Relaxed structures from a DFT study of Ni substituting for Co at the Σ5 (310)[001] symmetric tilt grain boundary in fluorite CoSi2

They can include metastable forms and reference structures, such as a clean host or a free molecule. Learned potentials proposed many of the starting structures, and made any amorphous part.

A slab (57 Co, 1 Ni and 116 Si atoms, net moment 0.3 μB), relaxed in r2SCAN with the first 30 atoms held:
174
Lattice="10.6311 0 0 0 8.4046 0 0 0 37.41" pbc="T T F"
Co 8.067 4.074 16.045
Si 1.344 8.139 16.164
Si 9.346 8.125 16.172
Si 1.404 2.187 16.713
Si 9.239 2.201 16.705
Co 5.44 6.574 16.734
Si 6.723 2.365 16.77
Si 3.931 2.54 16.78
Co 0.066 6.302 16.896
Co 10.599 3.744 17.556
Si 6.369 4.648 17.812
Co 4.032 4.795 17.834
Si 8.862 5.316 17.937
Co 2.718 0.79 18.036
Si 1.79 5.16 17.973
Si 3.649 7.077 18.015
Si 7.239 7.159 17.986
Co 8.003 0.861 18.071
Si 0.05 6.97 18.975
Si 9.291 2.719 19.149
Si 6.713 2.516 19.182
Si 1.285 2.681 19.154
Si 3.923 2.696 19.159
Co 5.461 6.512 19.225
Co 7.825 4.416 19.842
Si 6.624 0.042 19.986
Si 4.031 0.055 19.976
Si 9.226 0.244 19.969
Si 1.411 0.268 19.961
Co 2.617 4.339 19.97
Si 10.624 1.45 6.502
Co 5.287 1.533 6.809
Si 9.371 5.75 6.824
Si 1.227 5.725 6.862
Si 3.937 5.679 6.881
Co 2.613 4.084 7.546
Co 7.978 4.099 7.562
Si 1.393 8.197 7.587
Si 9.22 8.179 7.566
Si 3.965 8.306 7.597
Si 6.633 8.349 7.654
Co 5.323 6.604 8.299
Si 1.301 2.383 8.418
Si 3.968 2.435 8.399
Si 6.642 2.421 8.401
Si 9.284 2.429 8.397
Co -0.001 6.637 8.54
Si 3.979 4.898 9.248
Si 6.645 4.932 9.205
Si 9.268 4.924 9.246
Co 2.662 0.712 9.266
Co 7.988 0.727 9.275
Si 1.341 4.91 9.271
Co 5.308 3.253 10.104
Co 10.616 3.251 10.077
Si 4.024 7.426 10.056
Si 6.633 7.428 10.064
Si 1.349 7.46 10.143
Si 9.289 7.467 10.154
Si 1.318 1.562 10.931
Si 3.993 1.557 10.922
Si 6.641 1.575 10.929
Si 9.314 1.562 10.945
Co 2.695 5.77 10.935
Co 7.941 5.765 10.936
Si 1.345 4.071 11.759
Si 3.99 4.077 11.795
Si 6.628 4.087 11.775
Si 9.278 4.07 11.752
Co 0.015 8.284 11.821
Co 5.321 8.269 11.762
Co 2.665 2.381 12.606
Co 7.961 2.402 12.62
Si 1.354 6.593 12.634
Si 9.294 6.599 12.62
Si 3.992 6.599 12.668
Si 6.652 6.604 12.656
Si 9.287 0.722 13.434
Co 10.615 4.896 13.413
Si 1.37 0.692 13.461
Si 4.014 0.725 13.472
Si 6.625 0.729 13.463
Co 5.31 4.905 13.506
Si 1.278 3.176 14.248
Si 9.322 3.198 14.279
Si 3.928 3.255 14.292
Si 6.683 3.259 14.304
Co 8.011 7.484 14.347
Co 2.679 7.458 14.373
Si 6.72 5.722 15.085
Si 9.32 5.747 15.105
Si 1.323 5.762 15.054
Co 10.624 1.396 15.156
Co 5.31 1.634 15.222
Si 3.96 5.67 15.24
Si 6.65 8.329 15.946
Co 2.46 4.047 15.96
Si 4.025 8.332 15.982
Co 5.304 1.789 20.724
Co 10.595 1.864 20.806
Si 1.342 6.003 20.833
Si 9.252 6.01 20.797
Si 3.96 5.982 20.881
Si 6.672 6.017 21.013
Si 9.233 3.546 21.623
Co 2.642 7.726 21.645
Si 1.317 3.53 21.66
Si 3.975 3.489 21.666
Si 6.603 3.498 21.662
Co 7.993 7.737 21.682
Si 1.302 0.999 22.496
Si 3.977 1.002 22.495
Si 6.622 0.998 22.502
Si 9.301 1.019 22.515
Co 10.589 5.203 22.468
Co 5.288 5.163 22.567
Co 2.636 2.678 23.326
Co 7.951 2.691 23.324
Si 1.317 6.868 23.348
Si 3.949 6.867 23.359
Si 6.623 6.887 23.371
Si 9.294 6.883 23.367
Co 5.29 0.158 24.176
Co 10.622 0.156 24.181
Si 3.946 4.339 24.215
Si 6.628 4.344 24.224
Si 1.29 4.36 24.179
Si 9.291 4.359 24.192
Si 1.304 1.849 25.003
Si 3.973 1.848 25.011
Si 6.623 1.843 25.022
Si 9.293 1.852 25.015
Co 7.951 6.043 25.031
Co 2.625 6.016 25.073
Si 3.946 7.74 25.847
Co 5.285 3.523 25.901
Co 10.626 3.525 25.912
Si 6.605 7.718 25.873
Si 9.279 7.727 25.865
Si 1.328 7.75 25.851
Co 2.642 1.044 26.692
Co 7.957 1.002 26.694
Si 6.611 5.221 26.697
Si 9.274 5.213 26.712
Si 1.341 5.174 26.782
Si 3.907 5.156 26.772
Co 0.008 6.899 27.506
Si 1.29 2.678 27.584
Si 4.019 2.663 27.578
Si 6.661 2.715 27.558
Si 9.279 2.668 27.562
Co 5.201 6.872 27.563
Si 6.665 0.069 28.338
Si 1.274 0.199 28.326
Si 9.286 0.15 28.413
Si 3.987 0.239 28.375
Co 7.954 4.444 28.371
Co 2.64 4.265 28.654
Si 9.526 5.916 29.237
Si 6.448 5.987 29.171
Si 1.339 6.12 29.22
Si 3.847 6.177 29.238
Co 5.477 1.769 29.286
Co 10.623 1.849 29.299
Si 9.041 3.337 30.038
Si 4.348 3.569 29.968
Co 7.975 7.526 29.991
Co 2.584 7.899 29.993
Ni 0.46 4.226 30.075
Si 1.971 2.565 30.151
Co 6.76 3.53 30.289
Si 7.33 1.224 30.505
Si 3.881 1.138 30.756
Si 7.821 5.471 31.021

A slab (57 Co, 1 Ni and 116 Si atoms, net moment 2.1 μB), relaxed in r2SCAN with the first 30 atoms held:
174
Lattice="10.6311 0 0 0 8.4046 0 0 0 37.41" pbc="T T F"
Co 8.067 4.074 16.045
Si 1.344 8.139 16.164
Si 9.346 8.125 16.172
Si 1.404 2.187 16.713
Si 9.239 2.201 16.705
Co 5.44 6.574 16.734
Si 6.723 2.365 16.77
Si 3.931 2.54 16.78
Co 0.066 6.302 16.896
Co 10.599 3.744 17.556
Si 6.369 4.648 17.812
Co 4.032 4.795 17.834
Si 8.862 5.316 17.937
Co 2.718 0.79 18.036
Si 1.79 5.16 17.973
Si 3.649 7.077 18.015
Si 7.239 7.159 17.986
Co 8.003 0.861 18.071
Si 0.05 6.97 18.975
Si 9.291 2.719 19.149
Si 6.713 2.516 19.182
Si 1.285 2.681 19.154
Si 3.923 2.696 19.159
Co 5.461 6.512 19.225
Co 7.825 4.416 19.842
Si 6.624 0.042 19.986
Si 4.031 0.055 19.976
Si 9.226 0.244 19.969
Si 1.411 0.268 19.961
Co 2.617 4.339 19.97
Si 10.624 1.449 6.503
Co 5.287 1.534 6.807
Si 9.37 5.75 6.824
Si 1.226 5.723 6.862
Si 3.939 5.678 6.881
Co 2.613 4.084 7.546
Co 7.978 4.099 7.561
Si 1.395 8.195 7.587
Si 9.218 8.179 7.566
Si 3.967 8.307 7.597
Si 6.632 8.35 7.655
Co 5.323 6.604 8.3
Si 1.3 2.383 8.418
Si 3.968 2.435 8.399
Si 6.642 2.421 8.401
Si 9.284 2.429 8.397
Co -0.001 6.637 8.54
Si 3.979 4.898 9.248
Si 6.645 4.931 9.205
Si 9.268 4.924 9.246
Co 2.662 0.712 9.265
Co 7.987 0.727 9.275
Si 1.341 4.91 9.27
Co 5.307 3.253 10.104
Co 10.616 3.251 10.077
Si 4.024 7.426 10.056
Si 6.633 7.428 10.065
Si 1.349 7.46 10.143
Si 9.289 7.467 10.153
Si 1.318 1.562 10.93
Si 3.994 1.557 10.922
Si 6.641 1.575 10.929
Si 9.313 1.562 10.945
Co 2.695 5.77 10.935
Co 7.941 5.765 10.936
Si 1.345 4.071 11.759
Si 3.99 4.077 11.795
Si 6.628 4.087 11.775
Si 9.277 4.07 11.752
Co 0.015 8.284 11.82
Co 5.321 8.269 11.763
Co 2.665 2.381 12.606
Co 7.961 2.401 12.62
Si 1.354 6.593 12.634
Si 9.294 6.599 12.62
Si 3.992 6.599 12.668
Si 6.652 6.604 12.656
Si 9.287 0.722 13.433
Co 10.615 4.896 13.412
Si 1.37 0.692 13.461
Si 4.013 0.725 13.472
Si 6.625 0.729 13.463
Co 5.31 4.905 13.507
Si 1.277 3.176 14.248
Si 9.322 3.198 14.279
Si 3.928 3.255 14.291
Si 6.683 3.259 14.304
Co 8.012 7.484 14.347
Co 2.678 7.458 14.372
Si 6.72 5.722 15.085
Si 9.321 5.747 15.105
Si 1.323 5.762 15.053
Co 10.624 1.396 15.156
Co 5.31 1.634 15.223
Si 3.959 5.67 15.24
Si 6.65 8.329 15.946
Co 2.46 4.046 15.96
Si 4.025 8.331 15.982
Co 5.303 1.788 20.725
Co 10.596 1.864 20.808
Si 1.344 6.004 20.832
Si 9.251 6.012 20.795
Si 3.962 5.98 20.882
Si 6.672 6.018 21.015
Si 9.231 3.545 21.621
Co 2.644 7.73 21.64
Si 1.32 3.53 21.665
Si 3.976 3.487 21.669
Si 6.604 3.495 21.659
Co 7.993 7.737 21.681
Si 1.303 1.001 22.5
Si 3.981 1 22.501
Si 6.616 0.992 22.507
Si 9.296 1.019 22.512
Co 10.584 5.204 22.464
Co 5.295 5.16 22.57
Co 2.643 2.673 23.334
Co 7.946 2.685 23.318
Si 1.302 6.881 23.33
Si 3.965 6.877 23.339
Si 6.632 6.884 23.381
Si 9.281 6.879 23.373
Co 5.296 0.154 24.191
Co 10.604 0.16 24.177
Si 3.964 4.327 24.22
Si 6.638 4.342 24.23
Si 1.294 4.363 24.171
Si 9.282 4.359 24.181
Si 1.292 1.849 25.001
Si 3.972 1.84 25.029
Si 6.633 1.834 25.029
Si 9.266 1.845 25.031
Co 2.635 6.039 25.013
Co 7.949 6.037 25.059
Si 1.322 7.734 25.838
Co 5.329 3.509 25.921
Co 10.607 3.524 25.888
Si 3.958 7.725 25.864
Si 6.601 7.711 25.899
Si 9.252 7.758 25.859
Co 2.61 1.01 26.692
Co 7.922 1.008 26.742
Si 1.297 5.234 26.705
Si 3.963 5.205 26.668
Si 9.287 5.209 26.715
Si 6.667 5.181 26.757
Si 3.968 2.654 27.522
Co 10.613 6.969 27.497
Si 1.292 2.674 27.566
Si 9.296 2.66 27.552
Co 5.257 6.857 27.607
Si 6.603 2.701 27.682
Co 2.671 4.375 28.327
Si 3.876 0.137 28.367
Si 6.602 0.132 28.394
Si 1.24 0.241 28.408
Si 9.219 0.198 28.496
Co 8.081 4.355 28.461
Si 9.335 6.164 29.097
Si 6.477 5.897 29.223
Si 1.219 5.955 29.238
Si 3.81 6.125 29.212
Co 5.163 1.724 29.33
Co 10.549 1.942 29.319
Si 4.114 3.62 29.895
Si 1.596 3.324 30.033
Co 2.499 7.734 30.036
Ni 6.433 3.655 30.13
Co 7.812 7.536 30.096
Si 8.637 2.872 30.197
Co 10.262 4.438 30.29
Si 6.913 1.164 30.646
Si 3.296 1.333 30.59
Si 8.048 5.236 30.941

A slab (57 Co, 1 Ni and 116 Si atoms, net moment 2.6 μB), relaxed in r2SCAN with the first 30 atoms held:
174
Lattice="10.6311 0 0 0 8.4046 0 0 0 37.41" pbc="T T F"
Co 8.067 4.074 16.045
Si 1.344 8.139 16.164
Si 9.346 8.125 16.172
Si 1.404 2.187 16.713
Si 9.239 2.201 16.705
Co 5.44 6.574 16.734
Si 6.723 2.365 16.77
Si 3.931 2.54 16.78
Co 0.066 6.302 16.896
Co 10.599 3.744 17.556
Si 6.369 4.648 17.812
Co 4.032 4.795 17.834
Si 8.862 5.316 17.937
Co 2.718 0.79 18.036
Si 1.79 5.16 17.973
Si 3.649 7.077 18.015
Si 7.239 7.159 17.986
Co 8.003 0.861 18.071
Si 0.05 6.97 18.975
Si 9.291 2.719 19.149
Si 6.713 2.516 19.182
Si 1.285 2.681 19.154
Si 3.923 2.696 19.159
Co 5.461 6.512 19.225
Co 7.825 4.416 19.842
Si 6.624 0.042 19.986
Si 4.031 0.055 19.976
Si 9.226 0.244 19.969
Si 1.411 0.268 19.961
Co 2.617 4.339 19.97
Si 10.623 1.451 6.503
Co 5.286 1.533 6.808
Si 9.371 5.75 6.824
Si 1.226 5.725 6.862
Si 3.936 5.681 6.882
Co 2.613 4.083 7.545
Co 7.977 4.1 7.561
Si 1.392 8.197 7.587
Si 9.22 8.179 7.566
Si 3.965 8.306 7.597
Si 6.633 8.349 7.654
Co 5.323 6.604 8.299
Si 1.3 2.383 8.418
Si 3.967 2.435 8.399
Si 6.642 2.422 8.401
Si 9.283 2.43 8.397
Co -0.001 6.637 8.541
Si 3.978 4.898 9.248
Si 6.645 4.932 9.205
Si 9.268 4.924 9.246
Co 2.662 0.712 9.265
Co 7.988 0.727 9.274
Si 1.341 4.91 9.27
Co 5.307 3.253 10.104
Co 10.616 3.251 10.077
Si 4.024 7.426 10.056
Si 6.633 7.428 10.064
Si 1.349 7.46 10.143
Si 9.289 7.468 10.154
Si 1.318 1.562 10.93
Si 3.993 1.557 10.922
Si 6.641 1.575 10.928
Si 9.313 1.562 10.945
Co 2.695 5.77 10.935
Co 7.941 5.765 10.936
Si 1.345 4.071 11.759
Si 3.99 4.078 11.795
Si 6.628 4.087 11.775
Si 9.277 4.071 11.752
Co 0.015 8.284 11.82
Co 5.32 8.269 11.762
Co 2.665 2.381 12.606
Co 7.961 2.402 12.62
Si 1.354 6.593 12.634
Si 9.294 6.599 12.62
Si 3.992 6.599 12.668
Si 6.652 6.604 12.656
Si 9.287 0.722 13.434
Co 10.615 4.896 13.412
Si 1.37 0.692 13.461
Si 4.013 0.725 13.472
Si 6.625 0.729 13.463
Co 5.309 4.905 13.506
Si 1.278 3.176 14.248
Si 9.322 3.198 14.279
Si 3.928 3.255 14.291
Si 6.682 3.259 14.304
Co 8.011 7.484 14.347
Co 2.678 7.458 14.372
Si 6.72 5.722 15.085
Si 9.32 5.747 15.105
Si 1.323 5.762 15.054
Co 10.624 1.396 15.156
Co 5.31 1.634 15.222
Si 3.959 5.67 15.24
Si 6.65 8.329 15.946
Co 2.46 4.046 15.96
Si 4.025 8.332 15.982
Co 5.304 1.787 20.725
Co 10.595 1.866 20.808
Si 1.343 6.004 20.832
Si 9.252 6.01 20.797
Si 3.96 5.981 20.881
Si 6.672 6.017 21.014
Si 9.228 3.545 21.624
Co 2.646 7.728 21.643
Si 1.322 3.53 21.664
Si 3.978 3.488 21.664
Si 6.601 3.497 21.659
Co 7.99 7.737 21.68
Si 1.31 1.005 22.491
Si 3.985 0.997 22.503
Si 6.614 0.993 22.51
Si 9.292 1.023 22.509
Co 10.589 5.203 22.468
Co 5.29 5.162 22.567
Co 2.652 2.676 23.329
Co 7.937 2.689 23.323
Si 1.319 6.87 23.34
Si 3.96 6.873 23.354
Si 6.622 6.887 23.376
Si 9.283 6.879 23.364
Co 5.292 0.155 24.199
Co 10.618 0.16 24.161
Si 3.961 4.333 24.224
Si 6.621 4.34 24.234
Si 1.303 4.362 24.17
Si 9.282 4.357 24.178
Si 1.313 1.842 24.993
Si 9.271 1.843 25.012
Si 3.982 1.855 25.029
Si 6.614 1.853 25.038
Co 7.934 6.036 25.041
Co 2.647 6.022 25.054
Si 1.361 7.763 25.81
Si 9.24 7.757 25.817
Co 5.295 3.543 25.944
Co 10.625 3.507 25.878
Si 3.971 7.72 25.89
Si 6.584 7.698 25.912
Co 2.647 1.032 26.696
Co 7.92 0.995 26.71
Si 1.309 5.205 26.726
Si 9.305 5.213 26.665
Si 3.902 5.18 26.776
Si 6.673 5.192 26.76
Co 10.629 6.977 27.407
Si 9.302 2.632 27.529
Si 1.282 2.658 27.565
Si 3.959 2.69 27.572
Si 6.65 2.725 27.633
Co 5.239 6.832 27.661
Si 6.636 0.11 28.396
Si 1.262 0.216 28.352
Si 3.933 0.196 28.39
Si 9.234 0.164 28.422
Co 8.138 4.367 28.419
Co 2.525 4.341 28.565
Si 9.4 6.144 29.033
Si 6.546 5.899 29.225
Si 1.231 6.138 29.171
Co 5.314 1.784 29.289
Co 10.555 1.849 29.296
Si 3.786 6.156 29.255
Si 4.2 3.619 29.947
Co 2.522 7.829 30.044
Si 8.717 2.917 30.147
Ni 6.527 3.727 30.148
Co 10.564 4.324 30.055
Co 7.92 7.514 30.08
Si 1.756 2.87 30.154
Si 7.017 1.146 30.631
Si 3.625 1.251 30.694
Si 8.225 5.226 30.919

A slab (57 Co, 1 Ni and 116 Si atoms, net moment 3.6 μB), relaxed in r2SCAN with the first 30 atoms held:
174
Lattice="10.6311 0 0 0 8.4046 0 0 0 37.41" pbc="T T F"
Co 8.067 4.074 16.045
Si 1.344 8.139 16.164
Si 9.346 8.125 16.172
Si 1.404 2.187 16.713
Si 9.239 2.201 16.705
Co 5.44 6.574 16.734
Si 6.723 2.365 16.77
Si 3.931 2.54 16.78
Co 0.066 6.302 16.896
Co 10.599 3.744 17.556
Si 6.369 4.648 17.812
Co 4.032 4.795 17.834
Si 8.862 5.316 17.937
Co 2.718 0.79 18.036
Si 1.79 5.16 17.973
Si 3.649 7.077 18.015
Si 7.239 7.159 17.986
Co 8.003 0.861 18.071
Si 0.05 6.97 18.975
Si 9.291 2.719 19.149
Si 6.713 2.516 19.182
Si 1.285 2.681 19.154
Si 3.923 2.696 19.159
Co 5.461 6.512 19.225
Co 7.825 4.416 19.842
Si 6.624 0.042 19.986
Si 4.031 0.055 19.976
Si 9.226 0.244 19.969
Si 1.411 0.268 19.961
Co 2.617 4.339 19.97
Si 10.615 1.447 6.481
Co 5.304 1.58 6.801
Si 9.356 5.688 6.814
Si 3.89 5.766 6.827
Si 1.228 5.673 6.861
Si 9.203 8.182 7.549
Ni 5.258 4.021 7.589
Co 2.649 4.099 7.589
Co 7.957 4.084 7.573
Si 1.373 8.203 7.578
Si 3.958 8.246 7.56
Si 6.684 8.286 7.631
Co 5.343 6.553 8.323
Si 1.293 2.384 8.406
Si 3.864 2.36 8.412
Si 6.734 2.356 8.404
Si 9.306 2.426 8.397
Co 10.618 6.629 8.486
Si 9.29 4.91 9.246
Si 6.713 4.961 9.236
Co 2.652 0.669 9.256
Co 8.005 0.716 9.299
Si 1.325 4.916 9.284
Si 3.923 4.942 9.314
Co 5.305 3.252 10.031
Co 0 3.237 10.083
Si 1.317 7.44 10.139
Si 4.034 7.419 10.058
Si 6.642 7.432 10.073
Si 9.311 7.456 10.149
Si 1.324 1.545 10.926
Si 3.993 1.555 10.915
Si 6.637 1.58 10.931
Co 7.963 5.766 10.944
Si 9.32 1.561 10.954
Co 2.674 5.784 10.96
Si 1.342 4.071 11.769
Si 3.998 4.07 11.775
Si 6.624 4.079 11.751
Si 9.287 4.065 11.757
Co 0.014 8.281 11.823
Co 5.322 8.278 11.76
Co 2.674 2.381 12.595
Co 7.951 2.406 12.62
Si 9.3 6.598 12.63
Si 1.346 6.597 12.651
Si 3.993 6.605 12.671
Si 6.654 6.605 12.65
Si 9.284 0.726 13.433
Co 10.616 4.892 13.423
Si 1.372 0.695 13.458
Si 4.014 0.725 13.474
Si 6.625 0.729 13.466
Co 5.312 4.896 13.483
Si 1.283 3.171 14.246
Si 9.32 3.194 14.278
Si 3.929 3.255 14.288
Si 6.681 3.261 14.305
Co 8.009 7.484 14.348
Co 2.681 7.462 14.377
Si 6.712 5.72 15.078
Si 9.317 5.747 15.109
Si 1.327 5.763 15.058
Co 10.624 1.396 15.156
Co 5.311 1.635 15.221
Si 3.967 5.672 15.228
Si 6.649 8.329 15.947
Co 2.465 4.046 15.957
Si 4.027 8.332 15.985
Co 5.304 1.786 20.725
Co 10.596 1.866 20.807
Si 1.343 6.003 20.834
Si 9.254 6.01 20.798
Si 3.958 5.982 20.878
Si 6.676 6.02 21.012
Si 9.23 3.545 21.622
Co 2.645 7.729 21.641
Si 1.321 3.53 21.666
Si 3.975 3.488 21.666
Si 6.601 3.497 21.656
Co 7.991 7.736 21.682
Si 1.312 1.008 22.488
Si 3.983 0.998 22.504
Si 6.615 0.993 22.508
Si 9.297 1.02 22.512
Co 10.589 5.204 22.472
Co 5.29 5.163 22.559
Co 2.648 2.676 23.335
Co 7.939 2.689 23.318
Si 1.322 6.87 23.34
Si 3.964 6.877 23.348
Si 6.626 6.885 23.381
Si 9.285 6.882 23.37
Co 0.001 0.162 24.162
Co 5.294 0.155 24.199
Si 3.958 4.339 24.218
Si 6.625 4.344 24.22
Si 1.298 4.36 24.18
Si 9.278 4.358 24.176
Si 1.319 1.843 25.011
Si 9.27 1.834 25.004
Si 3.987 1.859 25.03
Si 6.614 1.856 25.03
Co 2.655 6.029 25.047
Co 7.936 6.031 25.054
Si 9.257 7.749 25.815
Si 1.373 7.772 25.819
Co 10.596 3.503 25.881
Co 5.297 3.557 25.921
Si 3.979 7.715 25.896
Si 6.586 7.699 25.909
Co 2.678 1.032 26.712
Co 7.926 0.982 26.691
Si 1.301 5.207 26.69
Si 9.281 5.198 26.691
Si 3.906 5.197 26.788
Si 6.661 5.189 26.768
Co 0.008 6.962 27.407
Si 1.261 2.628 27.544
Si 9.274 2.632 27.55
Si 3.989 2.711 27.578
Si 6.657 2.708 27.576
Co 5.254 6.857 27.682
Si 1.289 0.2 28.36
Si 3.983 0.236 28.422
Si 6.658 0.158 28.412
Si 9.257 0.162 28.405
Co 2.468 4.321 28.483
Co 8.062 4.35 28.496
Si 9.441 6.134 29.039
Si 6.667 6.044 29.169
Si 1.275 6.126 29.174
Co 10.557 1.832 29.282
Co 5.383 1.883 29.341
Si 3.846 6.076 29.318
Si 4.078 3.624 29.939
Co 10.551 4.28 29.975
Si 1.743 2.853 30.139
Co 8.003 7.544 30.088
Co 2.582 7.829 30.058
Si 8.649 2.879 30.157
Si 7.054 1.09 30.655
Si 3.701 1.268 30.736
Si 8.265 5.203 30.867

A slab (58 Co and 116 Si atoms, net moment 2.9 μB), relaxed in r2SCAN with the first 30 atoms held:
174
Lattice="10.6311 0 0 0 8.4046 0 0 0 37.41" pbc="T T F"
Co 8.067 4.074 16.045
Si 1.344 8.139 16.164
Si 9.346 8.125 16.172
Si 1.404 2.187 16.713
Si 9.239 2.201 16.705
Co 5.44 6.574 16.734
Si 6.723 2.365 16.77
Si 3.931 2.54 16.78
Co 0.066 6.302 16.896
Co 10.599 3.744 17.556
Si 6.369 4.648 17.812
Co 4.032 4.795 17.834
Si 8.862 5.316 17.937
Co 2.718 0.79 18.036
Si 1.79 5.16 17.973
Si 3.649 7.077 18.015
Si 7.239 7.159 17.986
Co 8.003 0.861 18.071
Si 0.05 6.97 18.975
Si 9.291 2.719 19.149
Si 6.713 2.516 19.182
Si 1.285 2.681 19.154
Si 3.923 2.696 19.159
Co 5.461 6.512 19.225
Co 7.825 4.416 19.842
Si 6.624 0.042 19.986
Si 4.031 0.055 19.976
Si 9.226 0.244 19.969
Si 1.411 0.268 19.961
Co 2.617 4.339 19.97
Si 10.613 1.434 6.478
Co 5.304 1.583 6.792
Si 3.927 5.731 6.816
Si 9.374 5.69 6.807
Si 1.23 5.683 6.862
Co 5.269 4.022 7.641
Co 2.64 4.1 7.588
Co 7.964 4.088 7.561
Si 1.382 8.198 7.573
Si 3.96 8.246 7.555
Si 9.204 8.174 7.55
Si 6.675 8.293 7.633
Co 5.343 6.567 8.322
Si 1.292 2.388 8.4
Si 3.877 2.375 8.405
Si 6.724 2.366 8.408
Si 9.311 2.427 8.388
Co 10.624 6.633 8.5
Co 2.661 0.683 9.25
Si 9.293 4.911 9.242
Si 6.711 4.966 9.217
Co 8.001 0.725 9.289
Si 1.325 4.915 9.281
Si 3.925 4.938 9.307
Co 10.629 3.237 10.081
Co 5.309 3.254 10.051
Si 1.328 7.449 10.137
Si 4.035 7.427 10.055
Si 6.639 7.438 10.072
Si 9.306 7.462 10.147
Si 1.325 1.546 10.924
Si 3.996 1.56 10.921
Si 6.637 1.58 10.938
Co 7.956 5.764 10.936
Si 9.322 1.56 10.953
Co 2.682 5.783 10.954
Si 1.342 4.072 11.766
Si 3.999 4.069 11.782
Si 6.625 4.078 11.761
Si 9.286 4.066 11.753
Co 0.015 8.28 11.82
Co 5.321 8.278 11.763
Co 2.669 2.381 12.598
Co 7.955 2.404 12.621
Si 1.348 6.596 12.647
Si 6.653 6.605 12.65
Si 9.298 6.598 12.624
Si 3.994 6.605 12.672
Si 9.288 0.724 13.432
Co 10.615 4.894 13.418
Si 1.37 0.694 13.457
Si 4.013 0.726 13.475
Si 6.626 0.73 13.467
Co 5.312 4.899 13.491
Si 1.281 3.172 14.247
Si 9.322 3.196 14.278
Si 3.928 3.255 14.289
Si 6.683 3.26 14.305
Co 8.01 7.483 14.344
Co 2.679 7.461 14.376
Si 6.715 5.721 15.08
Si 9.319 5.747 15.107
Si 1.325 5.762 15.056
Co 10.624 1.396 15.157
Co 5.311 1.635 15.221
Si 3.964 5.672 15.232
Si 6.649 8.328 15.945
Co 2.463 4.047 15.958
Si 4.026 8.332 15.984
Co 5.304 1.786 20.725
Co 10.596 1.866 20.807
Si 1.343 6.003 20.833
Si 9.254 6.01 20.798
Si 3.958 5.982 20.878
Si 6.676 6.02 21.012
Si 9.231 3.545 21.622
Co 2.645 7.729 21.641
Si 1.322 3.53 21.666
Si 3.976 3.488 21.666
Si 6.601 3.497 21.656
Co 7.991 7.736 21.682
Si 1.312 1.008 22.488
Si 3.984 0.998 22.505
Si 6.615 0.993 22.508
Si 9.297 1.019 22.512
Co 10.589 5.203 22.472
Co 5.29 5.163 22.559
Co 2.649 2.676 23.335
Co 7.939 2.688 23.318
Si 1.323 6.87 23.339
Si 3.965 6.877 23.348
Si 6.626 6.884 23.381
Si 9.285 6.882 23.37
Co 0.001 0.162 24.162
Co 5.295 0.155 24.199
Si 3.959 4.339 24.218
Si 6.626 4.344 24.221
Si 1.299 4.36 24.179
Si 9.278 4.358 24.176
Si 1.319 1.842 25.011
Si 9.27 1.834 25.004
Si 3.988 1.859 25.03
Si 6.615 1.856 25.03
Co 2.655 6.029 25.046
Co 7.937 6.031 25.054
Si 9.258 7.749 25.816
Si 1.373 7.771 25.819
Co 10.596 3.502 25.881
Co 5.298 3.556 25.922
Si 3.98 7.714 25.896
Si 6.587 7.698 25.909
Co 2.679 1.031 26.712
Co 7.926 0.982 26.692
Si 1.301 5.208 26.689
Si 9.282 5.199 26.691
Si 3.906 5.197 26.787
Si 6.662 5.188 26.768
Co 0.009 6.963 27.408
Si 1.263 2.628 27.544
Si 9.275 2.632 27.55
Si 3.989 2.71 27.578
Si 6.657 2.708 27.58
Co 5.254 6.856 27.682
Si 1.29 0.2 28.362
Si 3.981 0.233 28.422
Si 6.658 0.157 28.412
Si 9.258 0.163 28.407
Co 2.469 4.323 28.48
Co 8.063 4.351 28.496
Si 9.441 6.135 29.039
Si 6.669 6.044 29.169
Si 1.275 6.125 29.175
Co 10.559 1.833 29.281
Co 5.379 1.88 29.341
Si 3.846 6.075 29.318
Si 4.077 3.623 29.939
Co 10.549 4.281 29.976
Si 1.742 2.858 30.14
Co 8.002 7.545 30.091
Co 2.582 7.828 30.061
Si 8.648 2.878 30.156
Si 7.051 1.092 30.654
Si 3.698 1.268 30.736
Si 8.266 5.203 30.868
